DFT results

Task: estimate the WC result for ZnAu₂Ni (P4/mmm).
Answer: D(E) averaged from about 0.4 eV below to about 0.4 eV above E_F 0.408 states/eV per atom

Q: What does HSE06+D3 give for a two-dimensional structure of Ga₂Mg₂S₅?
A: The theoretical VBM–CBM gap is 2.57 eV.

Q: What does TM give for HfNbCr4 (F-43m)?
A: The theoretical VBM–CBM gap is 0.00 eV.

Q: What does hybrid DFT (HSE06) give for In₂CaSr₂Sb₄ (C2/m) (remark: doubtful: it includes the strain energy of another functional's geometry)?
A: The formation energy from the elements is -0.76 eV atom⁻¹.

Task: estimate the hybrid DFT (HSE06) result for CaSrF₄ (P4/mmm) (3 + 3 superlattice).
Answer: mass per unit volume 3.765 g cm⁻³, average nearest-neighbor distance ⟨d_NN⟩ 2.435 angstrom, unit-cell edge length a 3.982 angstrom, cell length c 17.00 angstrom, average bond length from Ca to its 8 closest atoms 2.404 angstrom and average bond length from Sr to its 8 closest atoms 2.484 angstrom

Task: estimate the DFT (r2SCAN) result for In₂Se (R3̄m).
Answer: D(E) averaged from about 0.4 eV below to about 0.4 eV above E_F 0.300 states/eV per atom

Q: What does AM05 give for Zr2TeSe (Pmc21) (1 + 1 superlattice) (remark: doubtful: it includes the strain energy of another functional's geometry)?
A: The formation energy from the elements is -1.08 eV atom⁻¹.

Task: estimate the DFT (r2SCAN) result for RhIrFe₂Ti₄ (P4/mmm) (1 + 1 superlattice).
Answer: D(E) averaged from about 0.4 eV below to about 0.4 eV above E_F 0.573 states/eV per atom, spin polarization near E_F 38.19 % and largest single-site spin moment (m_max) 1.742 Bohr magnetons